Simulation summary

Crystal & Case & Functional & Remark & Result \\
\hline
Cu(111) (clean surface) & reaction [C4H9S]* + Cu(hfac)2 → hfac* + [C4H9S]Cu(hfac) (Cu(hfac)2 = bis(hexafluoroacetylacetonato)copper) at a full inhibitor layer of butanethiol (bound by BuSH → C4H9S* + ½ H2; 6.1 per nm²), less one molecule per cell,, 1.48 nm² cell & optB88-vdW//r2SCAN+rVV10 & not checked against measurements; a surface atom is drawn up, over an unknown barrier; from a constrained structure, not a true saddle & ΔE‡ relative to the separated reactants 0.49 eV \\
bare TiN(100) slab & reaction [C5H7O2]* + Mo(cht)(CO)3 → [C5H7O2]Mo(cht)(CO)2* + CO (Mo(cht)(CO)3 = tricarbonyl(cycloheptatriene)molybdenum) at a full inhibitor layer of acetylacetone (enol) (bound by Hacac → C5H7O2* + ½ H2; 3.4 per nm²), 1.78 nm² cell & optB88-vdW//r2SCAN+rVV10 & not checked against measurements; from a constrained structure, not a true saddle & ΔE‡ relative to the separated reactants 4.60 eV \\
amorphous SiO$_{2}$ with 4.1 OH/nm² & reaction CCTBA → Co2(CO)5(C6H10)* + CO (CCTBA = dicobalt hexacarbonyl tert-butylacetylene) at a full inhibitor layer of (dimethylamino)trimethylsilane (bound by SiMe3(NMe2) + H* → SiC3H9* + C2H7N; 2.8 per nm²), less one molecule per cell,, 1.45 nm² cell, gas at 10 Pa & transition-state theory on ωB97M-V//r2SCAN+rVV10 & not checked against measurements; from a constrained structure, not a true saddle; its electronic state is in doubt; one patch of a glass that a learned potential made; the slab has a lower form; with estimated vibrations & Arrhenius activation energy at 250 °C, relative to the adsorbed state 1.33 eV; lg(k/s⁻¹) for the reaction starting from the adsorbed state, 250 °C 1.8; lg(k$_{rev}$/s⁻¹), T = 250 °C 11.0; log10 γ (γ = reaction probability per collision) at 250 °C -9.1 \\
Ru(0001) (clean surface) & bis(cyclopentadienyl)dimethylhafnium adsorbed on a full inhibitor layer of trimethoxy(propyl)silane (bound by Si(nPr)(OMe)3 → SiC6H15O3* + ½ H2; 1.9 per nm²), 1.57 nm² cell & optB88-vdW//r2SCAN+rVV10 & not checked against measurements & molecular adsorption energy (negative if bound) -0.84 eV \\
amorphous HfO$_{2}$ with 6.7 OH/nm² & reaction O-H* + ZnEt2 → O-ZnEt* + C2H6 (ZnEt2 = diethylzinc) at a full inhibitor layer of aniline (bound by aniline + OH* → C6H6N* + H2O; 4.2 per nm²), less one molecule per cell,, 1.19 nm² cell & r2SCAN+rVV10 & not checked against measurements; one patch of a glass that a learned potential made & ΔE‡ relative to the separated reactants -0.24 eV; E$_{a}$ from the adsorbed state 0.56 eV; shift of the transition-state energy by the inhibitor, inhibited less uninhibited surface, each at its best site 0.21 eV; energy of the adsorbed products relative to the separated reactants -1.80 eV; ΔE$_{rxn}$ (separated reactants → separated products) -1.73 eV \\
W(110) (clean surface) & inhibitor layer of 1,2-ethanedithiol (bound by ethanedithiol → C2H5S2* + ½ H2), 1.48 nm² cell & optB88-vdW//r2SCAN+rVV10 & r2SCAN+rVV10 missed its lab check on layers' densities and losses & reaction energy per molecule for raising the grafting density from 0 to 0.7 nm⁻² -3.42 eV \\
disordered RuO2 layer on Ru(0001), with 3.8 OH per nm² (a model of ruthenium's native oxide) & reaction O-H* + Ru(tmm)(CO)3 → O-Ru(CO)3(tmm·H)* (Ru(tmm)(CO)3 = tricarbonyl(trimethylenemethane)ruthenium) at a full inhibitor layer of (dimethylamino)trimethylsilane (bound by SiMe3(NMe2) + H* → SiC3H9* + C2H7N; 2.5 per nm²), 1.57 nm² cell, gas at 10 Pa & transition-state theory on r2SCAN+rVV10 & not checked against measurements; a surface atom is drawn up, over an unknown barrier; from a constrained structure, not a true saddle; one patch of a glass that a learned potential made; the product can fall back, so it assumes a further step that takes 1 s; the true top may be higher; with estimated vibrations & log₁₀ of the net reaction rate per surface site (s⁻¹) at 150 °C, side reactions ignored -25.1 \\
Si0.5Ge0.5(100), with OH on each dimer's Si and H on its Ge, on alternate sides of the row & bis(ethylcyclopentadienyl)ruthenium adsorbed, 1.22 nm² cell & rev-vdW-DF2//r2SCAN+rVV10 & not checked against measurements; one random arrangement of the alloy & molecular adsorption energy (negative if bound) -0.90 eV \\
Mo(110) (clean surface) & MoO2Cl2 adsorbed on a full inhibitor layer of octylphosphonic acid (bound by OctPO3H2 → PC8H18O3* + ½ H2; 5.9 per nm²), 1.54 nm² cell, gas at 10 Pa & transition-state theory on r2SCAN+rVV10 & not checked against measurements; with estimated vibrations & log10(θ) at adsorption-desorption equilibrium for the intact molecule, 400 °C, reactions ignored -8.9 \\
amorphous Al2O3 with 7.2 OH per nm² & H2 adsorbed on a full inhibitor layer of 2,2,6,6-tetramethyl-3,5-heptanedione (enol) (bound by Hthd + OH* → C11H19O2* + H2O; 1.8 per nm²), 1.11 nm² cell & r2SCAN+rVV10 & one patch of a glass that a learned potential made; the slab has a lower form & shift in the slab cell's dipole moment caused by adsorption (positive end towards vacuum counted as positive) -0.02 e Å; zero-point energy correction to the adsorption energy 0.08 eV; entropy change on adsorption (harmonic approximation, 250 °C, 1 bar) -88 J/(mol K) \\
a-Si$_{3}$N$_{4}$ with 4.3 NH$_{2}$/nm² and 4.3 NH/nm² & reaction Ru(acac)2(CO)2 → Ru(acac)2(CO)* + CO (Ru(acac)2(CO)2 = bis(acetylacetonato)dicarbonylruthenium), 2.33 nm² cell & HSE06-D3(BJ)//r2SCAN+rVV10 & not checked against measurements; its edge-sharing tetrahedra may be unusually reactive; one patch of a glass that a learned potential made; the slab has a lower form & energy of the adsorbed products relative to the separated reactants -0.50 eV; ΔE$_{rxn}$ (separated reactants → separated products) -0.21 eV; reaction energy for desorption of the gaseous product 0.29 eV \\
AlN(0001), with NH2 on three in four of the top Al atoms and NH3 on the rest, carrying the product of Mo(cht)(CO)3 → Mo(cht)(CO)2* + CO & reaction Mo(cht)(CO)2* + H2 → MoH(CO)2(cht·H)* (and then MoC9H10O2 leaves to the gas), 1.00 nm² cell, gas at 10 Pa & transition-state theory on ωB97M-V//r2SCAN+rVV10 & not checked against measurements; an upper limit; the polar slab has an unscreened field & log₁₀ of the net reaction rate per surface site (s⁻¹) at 150 °C, side reactions ignored -17.5; log₁₀ of the net reaction rate per surface site (s⁻¹) at 250 °C, side reactions ignored -13.4; log₁₀ of the net reaction rate per surface site (s⁻¹) at 350 °C, side reactions ignored -10.7; log₁₀ of the net reaction rate per surface site (s⁻¹) at 450 °C, side reactions ignored -8.7 \\
H-passivated Ge(100)-2×1 with each dimer atom bonded to one H & reaction Ru(tmm)(CO)3 → Ru(tmm)(CO)2* + CO (Ru(tmm)(CO)3 = tricarbonyl(trimethylenemethane)ruthenium), 1.28 nm² cell & HSE06-D3(BJ)//r2SCAN+rVV10 & r2SCAN+rVV10 missed its lab check on barriers & E$_{a}$ from the adsorbed state 1.60 eV; ΔE‡ relative to the separated reactants 1.06 eV \\